Calculated properties

When Ni₃Si₄ [C2/m, #12] (-1.2% (010) biaxial strain) is calculated with DFT (PBEsol), the calculated energy gap is 0.00 eV.